DFT results

8H-ZnS (biaxially strained by -1.2% in the (101̄0) plane) was studied in DFT-HSE06, where its lowest optical phonon frequency at Γ (imaginary shown as negative) equals 33.13 cm^-1.
Within DFT-r2SCAN, SbGaO₃ in Pcca is found to have a lowest optical phonon frequency at Γ (imaginary shown as negative) of -98.22 cm^-1, an orientationally averaged electronic relative permittivity εr,∞ of 4.690 and an orientationally averaged refractive index in the long-wavelength limit of 2.166.
changchengite (BiIrS) was studied in DFT-PBEsol, where its lowest optical phonon frequency at Γ (imaginary shown as negative) equals 80.98 cm^-1, its κl,avg (300 K) equals 17.83 W m-1 K-1 and its isotropic average of the lattice thermal conductivity tensor at 300 K in the absence of isotopic disorder equals 17.96 W m-1 K-1.
HgAg₄ in Immm was studied in BEEF-vdW, where its lowest optical phonon frequency at Γ (imaginary shown as negative) equals 40.49 cm^-1.
Within DFT-PBEsol, Al2O3 in Pnma is found to have a lowest optical phonon frequency at Γ (imaginary shown as negative) of -31.60 cm^-1, an orientationally averaged electronic relative permittivity εr,∞ of 2.939 and an orientationally averaged refractive index in the long-wavelength limit of 1.714. In the lab, Al2O3 (phase not stated) shows an electronic permittivity of 3.1 (from n squared). In the lab, Al2O3 (sapphire, R-3c) shows a refractive index of 1.762 (mean index).
Within SOGGA, Sr3Ca5As4 in C2 is found to have a lowest optical phonon frequency at Γ (imaginary shown as negative) of 30.42 cm^-1.
AlIn₃Te₆ in R3 was studied in DFT-PBEsol, where its lowest optical phonon frequency at Γ (imaginary shown as negative) equals 35.91 cm^-1.
Within PET-OMat-S (machine-learned potential), Ga₃Co₂Mn in P4/mmm is found to have a lowest optical phonon frequency at Γ (imaginary shown as negative) of 101.9 cm^-1.